Calculated properties

- orthorhombic CaAg10Ga2 intermetallic (Fmmm, No. 69): r2SCAN plasma frequency 5.45 eV, rms Fermi velocity 8.63 ×10⁵ m/s, resistivity times mean free path 15.0 ×10⁻¹⁶ Ω m², lowest plasma frequency 5.13 eV, highest plasma frequency 5.65 eV, resistivity times mean free path along best axis 13.8 ×10⁻¹⁶ Ω m²
- tetragonal ordered Hf0.2Ti0.8Zn (P4/mmm, No. 123): r2SCAN plasma frequency 1.61 eV, rms Fermi velocity 2.56 ×10⁵ m/s, resistivity times mean free path 51.6 ×10⁻¹⁶ Ω m², lowest plasma frequency 1.53 eV, highest plasma frequency 1.65 eV, resistivity times mean free path along best axis 50.0 ×10⁻¹⁶ Ω m²
- rhombohedral Zr2RuAl3 intermetallic (R-3m, No. 166): r2SCAN plasma frequency 3.57 eV, rms Fermi velocity 3.14 ×10⁵ m/s, resistivity times mean free path 13.5 ×10⁻¹⁶ Ω m², lowest plasma frequency 3.19 eV, highest plasma frequency 4.22 eV, resistivity times mean free path along best axis 10.6 ×10⁻¹⁶ Ω m²
- hexagonal yttrium rhodium phosphide (YRhP) (P-6m2, No. 187): r2SCAN plasma frequency 5.08 eV, rms Fermi velocity 5.91 ×10⁵ m/s, resistivity times mean free path 12.2 ×10⁻¹⁶ Ω m², lowest plasma frequency 2.54 eV, highest plasma frequency 5.96 eV, resistivity times mean free path along best axis 9.40 ×10⁻¹⁶ Ω m²
- rhombohedral YCu4ZnGa2 intermetallic (R-3m, No. 166): r2SCAN plasma frequency 6.03 eV, rms Fermi velocity 7.47 ×10⁵ m/s, resistivity times mean free path 10.8 ×10⁻¹⁶ Ω m², lowest plasma frequency 4.84 eV, highest plasma frequency 6.54 eV, resistivity times mean free path along best axis 9.58 ×10⁻¹⁶ Ω m²
- NbNi2Rh6 (C2/m): r2SCAN plasma frequency 3.78 eV, rms Fermi velocity 2.56 ×10⁵ m/s, resistivity times mean free path 9.72 ×10⁻¹⁶ Ω m², lowest plasma frequency 3.52 eV, highest plasma frequency 4.11 eV, resistivity times mean free path along best axis 8.22 ×10⁻¹⁶ Ω m²
- ScPtAs (P-62m): r2SCAN plasma frequency 1.15 eV, rms Fermi velocity 3.23 ×10⁵ m/s, resistivity times mean free path 129 ×10⁻¹⁶ Ω m², lowest plasma frequency 1.01 eV, highest plasma frequency 1.39 eV, resistivity times mean free path along best axis 87.7 ×10⁻¹⁶ Ω m²
- tetragonal Cu4Au5Zn intermetallic (P4/mmm, No. 123): r2SCAN plasma frequency 8.15 eV, rms Fermi velocity 11.5 ×10⁵ m/s, resistivity times mean free path 8.80 ×10⁻¹⁶ Ω m², lowest plasma frequency 7.94 eV, highest plasma frequency 8.25 eV, resistivity times mean free path along best axis 8.24 ×10⁻¹⁶ Ω m²
- orthorhombic yttrium gallium germanide (Y3Ga3Ge2) (Cmcm, No. 63): r2SCAN plasma frequency 2.96 eV, rms Fermi velocity 4.33 ×10⁵ m/s, resistivity times mean free path 26.0 ×10⁻¹⁶ Ω m², lowest plasma frequency 2.87 eV, highest plasma frequency 3.08 eV, resistivity times mean free path along best axis 24.5 ×10⁻¹⁶ Ω m²
- trigonal cesium lead bromide (Cs3Pb2Br9) (P-3m1, No. 164): r2SCAN+rVV10 plasma frequency 0.50 eV, rms Fermi velocity 2.46 ×10⁵ m/s, resistivity times mean free path 508 ×10⁻¹⁶ Ω m², lowest plasma frequency 0.31 eV, highest plasma frequency 0.57 eV, resistivity times mean free path along best axis 389 ×10⁻¹⁶ Ω m²
- Ac2Au3Al4Ge (P-4m2): r2SCAN plasma frequency 4.30 eV, rms Fermi velocity 6.50 ×10⁵ m/s, resistivity times mean free path 18.0 ×10⁻¹⁶ Ω m², lowest plasma frequency 3.06 eV, highest plasma frequency 4.80 eV, resistivity times mean free path along best axis 14.6 ×10⁻¹⁶ Ω m²
- orthorhombic VNiPd intermetallic (Pmmn, No. 59): r2SCAN plasma frequency 2.83 eV, rms Fermi velocity 2.41 ×10⁵ m/s, resistivity times mean free path 16.8 ×10⁻¹⁶ Ω m², lowest plasma frequency 1.88 eV, highest plasma frequency 3.31 eV, resistivity times mean free path along best axis 12.8 ×10⁻¹⁶ Ω m²
- TiOsSi (Ima2): r2SCAN plasma frequency 1.92 eV, rms Fermi velocity 2.64 ×10⁵ m/s, resistivity times mean free path 38.8 ×10⁻¹⁶ Ω m², lowest plasma frequency 1.34 eV, highest plasma frequency 2.59 eV, resistivity times mean free path along best axis 22.9 ×10⁻¹⁶ Ω m²
- monoclinic strontium scandium hafnium arsenide (Sr2ScHfAs4) (P2/m, No. 10): r2SCAN+rVV10 plasma frequency 2.93 eV, rms Fermi velocity 5.17 ×10⁵ m/s, resistivity times mean free path 31.4 ×10⁻¹⁶ Ω m², lowest plasma frequency 2.24 eV, highest plasma frequency 3.25 eV, resistivity times mean free path along best axis 25.6 ×10⁻¹⁶ Ω m²
- tetragonal yttrium manganese iridium germanide (YMnIrGe2) (I-4m2, No. 119): r2SCAN plasma frequency 2.41 eV, rms Fermi velocity 3.40 ×10⁵ m/s, resistivity times mean free path 31.3 ×10⁻¹⁶ Ω m²
- tetragonal rubidium silver bromide (Rb3Ag2Br7) (I4/mmm, No. 139): r2SCAN+rVV10 plasma frequency 2.38 eV, rms Fermi velocity 6.26 ×10⁵ m/s, resistivity times mean free path 54.6 ×10⁻¹⁶ Ω m², lowest plasma frequency 0.29 eV, highest plasma frequency 2.91 eV, resistivity times mean free path along best axis 36.6 ×10⁻¹⁶ Ω m²
- tetragonal Hf3Cu2 intermetallic (I4/mmm, No. 139): r2SCAN plasma frequency 3.74 eV, rms Fermi velocity 3.76 ×10⁵ m/s, resistivity times mean free path 14.4 ×10⁻¹⁶ Ω m², lowest plasma frequency 2.48 eV, highest plasma frequency 4.24 eV, resistivity times mean free path along best axis 11.2 ×10⁻¹⁶ Ω m²
- tetragonal silver magnesium selenide (AgMgSe2) (P4/mmm, No. 123): r2SCAN plasma frequency 4.82 eV, rms Fermi velocity 7.86 ×10⁵ m/s, resistivity times mean free path 17.0 ×10⁻¹⁶ Ω m², lowest plasma frequency 4.77 eV, highest plasma frequency 4.84 eV, resistivity times mean free path along best axis 16.9 ×10⁻¹⁶ Ω m²
- trigonal yttrium nitride (Y2N) (P-3m1, No. 164): r2SCAN+rVV10 plasma frequency 2.42 eV, rms Fermi velocity 3.27 ×10⁵ m/s, resistivity times mean free path 29.5 ×10⁻¹⁶ Ω m², lowest plasma frequency 2.06 eV, highest plasma frequency 2.59 eV, resistivity times mean free path along best axis 27.5 ×10⁻¹⁶ Ω m²
- orthorhombic ordered Pd2Sb0.5As0.5 (Cmc2_1, No. 36): r2SCAN plasma frequency 2.93 eV, rms Fermi velocity 4.54 ×10⁵ m/s, resistivity times mean free path 27.3 ×10⁻¹⁶ Ω m², lowest plasma frequency 2.85 eV, highest plasma frequency 3.04 eV, resistivity times mean free path along best axis 26.7 ×10⁻¹⁶ Ω m²
- orthorhombic iron nickel silicide (Fe2Ni5Si) (Pbam, No. 55): r2SCAN plasma frequency 4.55 eV, rms Fermi velocity 3.27 ×10⁵ m/s, resistivity times mean free path 11.7 ×10⁻¹⁶ Ω m², lowest plasma frequency 4.25 eV, highest plasma frequency 5.05 eV, resistivity times mean free path along best axis 9.92 ×10⁻¹⁶ Ω m²
- monoclinic SrAuSn intermetallic (C2/m, No. 12): r2SCAN plasma frequency 3.85 eV, rms Fermi velocity 6.27 ×10⁵ m/s, resistivity times mean free path 22.3 ×10⁻¹⁶ Ω m², lowest plasma frequency 3.05 eV, highest plasma frequency 4.34 eV, resistivity times mean free path along best axis 17.3 ×10⁻¹⁶ Ω m²
- monoclinic strontium antimonide (SrSb3) (C2/m, No. 12): r2SCAN+rVV10 plasma frequency 2.00 eV, rms Fermi velocity 5.56 ×10⁵ m/s, resistivity times mean free path 72.5 ×10⁻¹⁶ Ω m², lowest plasma frequency 1.20 eV, highest plasma frequency 2.65 eV, resistivity times mean free path along best axis 45.3 ×10⁻¹⁶ Ω m²
- Y3ScRu8 (R3m): r2SCAN plasma frequency 3.62 eV, rms Fermi velocity 3.23 ×10⁵ m/s, resistivity times mean free path 13.9 ×10⁻¹⁶ Ω m², lowest plasma frequency 3.21 eV, highest plasma frequency 3.82 eV, resistivity times mean free path along best axis 12.5 ×10⁻¹⁶ Ω m²